{"formula": "N on O's site with added F near the interface of amorphous Al2O3 on amorphous InGaZnO4", "case": "6.5 Å into the amorphous InGaZnO4 from interface 1", "xc": "HSE", "remark": "one site in one model; includes a wider rearrangement of the stack; an unsure charge correction; its depth differs with its charge; not checked against measurements", "Eb (positive if bound) vs. interstitial F 6.3 Å into amorphous InGaZnO4, EF at the valence band maximum of amorphous InGaZnO4 [eV]": 1.74, "Eb (positive if bound) vs. interstitial F 6.3 Å into amorphous InGaZnO4, EF at mid-gap of amorphous InGaZnO4 [eV]": 1.74}